HSE06 run on IrRh3Cu3 [P6_3/m], neutral V(Ir) defect, supercell size: 28 atoms finished: electronic DOS in a window of about ±0.4 eV centered on the Fermi energy = 0.671 states/eV per atom
WC run on FeNi5P [P4/mmm] finished: electronic DOS in a window of about ±0.4 eV centered on the Fermi energy = 0.620 states/eV per atom, spin polarisation of the electronic states near the Fermi level = -32.89 %, max. atomic spin moment ms = 3.058 μ_B
r2SCAN+rVV10 run on VFeCoGa [F-43m] finished: electronic DOS in a window of about ±0.4 eV centered on the Fermi energy = 0.643 states/eV per atom, spin polarisation of the electronic states near the Fermi level = 46.12 %, max. atomic spin moment ms = 1.025 μ_B
v2-sregTM run on ordered Ta0.5Nb0.5W2Mo [P-4m2], Zr(W) defect (site 1 of 3), 12.5% Zr doping finished: electronic DOS in a window of about ±0.4 eV centered on the Fermi energy = 0.581 states/eV per atom
r2SCAN run on NbRuCu [I4mm], Ta(Nb) defect, 1 of 9 replaced finished: electronic DOS in a window of about ±0.4 eV centered on the Fermi energy = 0.619 states/eV per atom
r2SCAN run on La2Pd4Ga3Al [P-4m2], neutral Pd vacancy (site 3 of 3), 30-atom cell finished: electronic DOS in a window of about ±0.4 eV centered on the Fermi energy = 0.657 states/eV per atom
HSE06 run on VCrB2 [Amm2], Ti(V) defect, 1 of 7 replaced finished: electronic DOS in a window of about ±0.4 eV centered on the Fermi energy = 0.333 states/eV per atom
r2SCAN+rVV10 run on HfSnSe2Te2 [P3m1] finished: electronic DOS in a window of about ±0.4 eV centered on the Fermi energy = 0.170 states/eV per atom
HSE06 run on Sc4AgZn [P4/mmm], Cd(Zn) defect, 1 of 4 replaced finished: electronic DOS in a window of about ±0.4 eV centered on the Fermi energy = 1.012 states/eV per atom
HSE06 run on In5Al [Fmmm] finished: electronic DOS in a window of about ±0.4 eV centered on the Fermi energy = 0.413 states/eV per atom
r2SCAN+rVV10 run on 4Ha-tantalum diselenide, Ga(Ta) defect (site 1 of 3), 25% Ga doping finished: electronic DOS in a window of about ±0.4 eV centered on the Fermi energy = 0.622 states/eV per atom
MS-PBEl run on NaBaNb2O6 [Cmmm] finished: electronic DOS in a window of about ±0.4 eV centered on the Fermi energy = 0.181 states/eV per atom
PBEsol run on Zr2TiN [Immm], neutral C(i) defect, supercell size: 36 atoms finished: electronic DOS in a window of about ±0.4 eV centered on the Fermi energy = 0.710 states/eV per atom
r2SCAN run on Ca2Pt3Sn [R-3m], Fe substituting for Pt, 1 in 12 finished: electronic DOS in a window of about ±0.4 eV centered on the Fermi energy = 0.453 states/eV per atom, spin polarisation of the electronic states near the Fermi level = -8.67 %, total spin magnetic moment of the cell = 2.773 μ_B, max. atomic spin moment ms = 2.987 μ_B
LDA run on zirconium monophosphide [R3m], neutral V(P) defect (site 2 of 2), supercell size: 28 atoms finished: electronic DOS in a window of about ±0.4 eV centered on the Fermi energy = 0.401 states/eV per atom
PBEsol run on Mn4Fe3CoAl4 [I4mm] finished: electronic DOS in a window of about ±0.4 eV centered on the Fermi energy = 0.863 states/eV per atom, spin polarisation of the electronic states near the Fermi level = 7.90 %, GH = 116.2 GPa, VRH-averaged elastic modulus E = 289.9 GPa, ω_max(Γ) of the simulation cell = 388.6 1/cm, max. atomic spin moment ms = 1.950 μ_B
HSE06 run on copper(III) fluoride [Im-3], neutral Cu(i) defect, supercell size: 32 atoms finished: electronic DOS in a window of about ±0.4 eV centered on the Fermi energy = 0.318 states/eV per atom
HSE06 run on TaNbCAs [P-3m1], Si substituting for As, 1 in 8 finished: electronic DOS in a window of about ±0.4 eV centered on the Fermi energy = 0.260 states/eV per atom
PBEsol run on Fe6CoPtNi4 [Cm] finished: electronic DOS in a window of about ±0.4 eV centered on the Fermi energy = 0.993 states/eV per atom, spin polarisation of the electronic states near the Fermi level = -21.20 %, max. atomic spin moment ms = 2.645 μ_B
HSE06 run on Ti3TaWC5 [R3m], neutral Ti(Ta) defect, supercell size: 40 atoms finished: electronic DOS in a window of about ±0.4 eV centered on the Fermi energy = 0.226 states/eV per atom
HSE12s run on LaZnSi [P6_3/mmc], Ge(Si) defect, 1 of 12 replaced finished: electronic DOS in a window of about ±0.4 eV centered on the Fermi energy = 0.506 states/eV per atom
vdW-DF-C09 run on SrCaSi4 [P-3m1], Cd substituting for Ca, 1 in 4 finished: electronic DOS in a window of about ±0.4 eV centered on the Fermi energy = 0.235 states/eV per atom
PBEsol run on Au5InGe [P4/mmm], Zn(In) defect, 1 of 4 replaced finished: electronic DOS in a window of about ±0.4 eV centered on the Fermi energy = 0.317 states/eV per atom
PBEsol run on MgY2Zn3 [P-3m1], Ti substituting for Y (site 3 of 3), 1 in 12 finished: electronic DOS in a window of about ±0.4 eV centered on the Fermi energy = 0.532 states/eV per atom